compound	case	theory	remark	transition-state energy (relative to the separated reactants) [eV]	activation barrier (from the adsorbed state) [eV]
methylated amorphous SiO2 with 2.8 × 10¹⁴ Si-CH3/cm² and 1.4 × 10¹⁴ OH/cm² (SiOCH model)	reaction O-[C10H23Si]* + Ru(EtCp)2 → O-Ru(EtCp)* + [C10H23Si]EtCp (Ru(EtCp)2 = bis(ethylcyclopentadienyl)ruthenium) at a full inhibitor layer of (dimethylamino)dimethyl(octyl)silane (bound by SiMe2(nOct)(NMe2) + H* → SiC10H23* + C2H7N; 0.7 per nm²), 1.45 nm² cell	r²SCAN+rVV10	not checked against measurements; a higher saddle may lie on the way; from a constrained structure, not a true saddle; one patch of a glass that a learned potential made; the slab may have a lower form	2.95	3.64